Calculated properties

Compound	Symmetry	Case	Method	Remark	Result
Si(100)-2×1:H, with a single H on every dimer atom	-	reaction BuSH → SBu* + H* (by S-H scission, opening one of the surface's Si-Si bonds; BuSH = butanethiol), 1.18 nm² periodic slab model	rev-vdW-DF2//r2SCAN+rVV10	not checked against measurements	reaction energy with the products still adsorbed, referenced to the separated reactants -0.83 eV
gaseous HfCl4(AsH3)⁻	-	doublet, anion of: (arsine)tetrachlorohafnium	ωB97X-D3(BJ)	-	zero-point vibrational energy 0.776 eV
Hf$_{0.5}$Zr$_{0.5}$O$_{2}$:Te (Pca2₁, Te on 12.5% of cation sites)	-	relaxed lattice parameters and positions (zero stress), one Hf$_{14}$Zr$_{14}$Te$_{4}$O$_{64}$ SQS, no configurational averaging	hybrid DFT (HSE06)	-	direction-averaged clamped-strain static permittivity 32.7; long-axis (a) static dielectric constant, strain-clamped 42.7; static dielectric tensor component ε$_{22}$ at constant strain 28.2; static dielectric constant along the polar c axis at fixed strain 27.0
4H-CSi	-	As at the Si position complexed with a C interstitial, 4H structure, charge state -1, at the silicon site coordinated by 4 carbon atoms at 1.89 to 1.90 Å	DFT (r2SCAN)	-	Bader charge of one Si atom 3.3 Å from the defect center 2.77 e; q$_{Bader}$(Si) averaged over 2 atoms 3.6 Å from the defect center 2.75 e; Bader charge of one C atom 4.4 Å from the defect center -2.74 e; Bader charge of one C atom 4.5 Å from the defect center -2.76 e
fluorinated monoclinic HfO2(001), with 7.6 bridging F per nm²	-	F atom (bonded to Hf of the surface) of reacted HF (split into F (on Hf) and H (on O)), coverage 0.95 per nm²	HSE06 ΔSCF on r2SCAN+rVV10 geometries	its lab check passed, but had no case like this; one of several forms of this termination; the surface is metastable, as it has a lower form; other products may be lower	E$_{B}$(F 1s) (adsorbate-free surface E$_{vac}$ = 0, calibrated to one experimental line) 689.81 eV
gas-phase EI fragmentation pathway Hf(SiH$_{3}$)Cl$_{3}$ + e⁻ → [HfCl$_{3}$]⁺ + SiH$_{3}$ + 2e⁻	-	-	PBE0-D3(BJ)//ωB97X-D3(BJ)	not checked against measurements	0 K thermochemical threshold energy 10.36 eV
gaseous Sb(NMe2)2	-	name: bis(dimethylamido)antimony	PBE0-D3(BJ)//ωB97X-D3(BJ)	not checked against measurements	vertical IP 6.33 eV; adiabatic ionization energy 6.01 eV; vertical electron affinity (VEA) 0.55 eV; AEA 1.03 eV; vertical detachment energy of the anion 1.27 eV
cubic CeO$_{2}$	-	Cl interstitial	DFT (r2SCAN)	-	Bader charge of the Cl atom in charge state +5 1.32 e; Bader charge of the Cl atom in charge state +3 0.89 e; Bader charge of the Cl atom in charge state +1 0.14 e; Bader charge of the Cl atom in charge state -1 -0.51 e
HBr/TiO$_{2}$(110) (rutile, 1.7 molecules nm⁻² adsorbed on the clean surface)	-	in-plane supercell area: 1.15 nm2	HSE06//r2SCAN+rVV10	sensitive to the slab's thickness	change in the vacuum level from the unmodified surface, with potentials aligned deep in the slab 0.29 eV
wurtzite CdS	P63mc	C on Cd's site	DD-RSH-CAM	-	photoluminescence linewidth at 300 K for recombination of a conduction-band electron with the defect in charge state +2 0.39 eV
AlN(10-10) with Al-NH$_{2}$ and N-H surface groups, one on each top Al and N atom	-	reaction N-H* + AlMe2(OiPr) → N-AlMe(OiPr)* + CH4 (first ligand exchange), 0.93 nm² simulation cell	HSE06-D3(BJ)//r2SCAN+rVV10	not checked against measurements	ΔE$_{ads}$ before reaction (negative if bound) -1.85 eV; reaction energy ΔE, separated reactants → separated products, at the most favorable site found -3.07 eV
amorphous gallium-zinc oxide (1:2 Ga:Zn)	-	Ga atom (neighbours O at 1.84, 1.84, 1.85 and 1.86 Å; nearest metal Zn at 2.76 Å), pristine structure from quench run 1	HSE06 ΔSCF on r2SCAN geometries	not checked against measurements; a learned potential made the glass	ΔBE(Ga 2p) relative to the Ga mean in the defect-free film -0.05 eV
gaseous HSO2	-	name: hydridodioxosulfur	binary-encounter-Bethe (BEB) theory on Hartree-Fock orbitals with an ωB97M-V threshold	not checked against measurements	σ$_{max}$ (total electron-impact ionization) 5.47 Å²; electron impact energy at maximum σ$_{ion}$ 94 eV
CH3C adsorbed on N/Ti-terminated TiN(100)	-	-	optB88-vdW//rev-vdW-DF2	the same calculation in rev-vdW-DF2 missed its lab check	formation energy w.r.t. CH$_{4}$(g) + H$_{2}$(g) 2.93 eV
addition reaction MoO$_{2}$Cl$_{2}$ + HCHO → Mo(HCOO)(OH)Cl$_{2}$ in the gas phase	-	-	ωB97X-D3(BJ)	-	singlet TS entropy with respect to the isolated reactants (step 2 of 2, 298 K, 1 bar) -187.2 J/(mol K); ZPE correction to the TS enthalpy relative to the isolated reactants (singlet surface, step 2 of 2) 3.6 kJ/mol
methylated amorphous SiO$_{2}$ with 2.8 × 10¹⁴ Si-CH$_{3}$/cm² and 1.4 × 10¹⁴ OH/cm² (SiOCH model)	-	reaction EtSH → SEt* + H* (by S-H scission, opening one of the surface's Si-O bonds; EtSH = ethanethiol), 1.45 nm² periodic slab model	r2SCAN+rVV10	not checked against measurements; one patch of a glass that a learned potential made; the slab may have a lower form	reaction energy with the products still adsorbed, referenced to the separated reactants -0.34 eV
gaseous Ge(hfac)2	-	hfac: hexafluoroacetylacetonato	PBE0-D3(BJ)	-	shortest centre–ligand Ge–O bond length 1.962 Å; upper end of the range of central Ge to ligand O distances 2.202 Å; IAO net atomic charge on the central germanium atom 0.90 e; atoms-in-molecules (AIM) charge of the central Ge atom 1.44 e
an isolated pair of neutral Ni and Re atoms	-	lowest electronic state found, relative to the separate atoms	scalar-relativistic CCSD(T)	not checked against measurements; lacks spin-orbit coupling, which matters here; less sure, as one determinant describes the pair poorly	E$_{int}$ at R = 1 Å 141.1 eV; E$_{int}$ at R = 1.8 Å 1.189 eV; E$_{int}$ at R = 2 Å -0.550 eV
an isolated pair of neutral Ag and I atoms	-	lowest electronic state found, classical scattering by the repulsive part of the potential, by centre-of-mass energy	scalar-relativistic LDA	not checked against measurements	transport cross-section σ$_{tr}$ at E = 100 eV 5.32 Å²; transport cross-section σ$_{tr}$ at E = 300 eV 3.54 Å²; transport cross-section σ$_{tr}$ at E = 1000 eV 2.02 Å²; transport cross-section σ$_{tr}$ at E = 3000 eV 1.10 Å²
a C vacancy near the interface of SiO2 on 4H-SiC(11-20)	-	6.8 Å into the 4H-SiC from interface 2, at a site bonded to 4 Si	hybrid DFT (HSE06)	one site in one model; this method missed its lab check	vertical +2-to-+1 level measured from the valence band maximum of 4H-SiC 2.13 eV; E$_{rel}$ (q: +2 → +1, after the vertical transition) 0.56 eV; vertical +1-to-+2 level measured from the valence band maximum of 4H-SiC 0.90 eV; E$_{rel}$ (q: +1 → +2, after the vertical transition) 0.67 eV; configuration coordinate displacement ΔQ for the +2/+1 transition 2.2 amu^½ Å
OH-terminated amorphous Ta$_{2}$O$_{5}$ (4.7 OH nm⁻²)	-	reaction Ru(tmm)(CO)3 → Ru(tmm)(CO)2* + CO (Ru(tmm)(CO)3 = tricarbonyl(trimethylenemethane)ruthenium) at a full inhibitor layer of ethanol (bound by EtOH + OH* → C2H5O* + H2O; 4.7 per nm²), 1.27 nm² periodic slab model	optB88-vdW//r2SCAN+rVV10	not checked against measurements; a surface atom is drawn up, over an unknown barrier; from a constrained structure, not a true saddle; one patch of a glass that a learned potential made; the slab has a lower form	apparent barrier (transition state vs. separated reactants) 2.85 eV; E$_{TS}$ − E$_{IS}$, with the adsorbed state as initial state (IS) 3.52 eV; transition-state energy difference between the inhibited and uninhibited surfaces (inhibited − uninhibited, each at its best site) 2.31 eV
Σ25 (430)[001] symmetric tilt grain boundary in bcc W	-	-	r2SCAN + Landauer transport	this method missed its lab check	specific resistance 1.02 fΩ m²; mean probability of electron backscattering at the interface 45.5 %; Landauer conductance per unit cross-sectional area 0.4470 ×10¹⁵ S/m²
MgZr$_{2}$	R-3m, no. 166	r2SCAN-relaxed structure	LAK	-	areal ballistic conductance for transport normal to the (0001) plane 0.155 ×10¹⁵ S/m²; areal ballistic conductance for transport normal to the (10-10) plane 0.443 ×10¹⁵ S/m²; areal ballistic conductance for transport normal to the (11-20) plane 0.452 ×10¹⁵ S/m²; areal ballistic conductance for transport normal to the (10-11) plane 0.440 ×10¹⁵ S/m²
gaseous Ta(NtBu)(NEtMe)2	-	name: (tert-butylimido)bis(ethylmethylamido)tantalum	ωB97M-V//ωB97X-D3(BJ)	-	Ta 5d character of the vertically ionized orbital 64 %; Ta 6s character of the vertically ionized orbital 30 %; RMS radius of the orbital vacated by vertical ionization 1.6 Å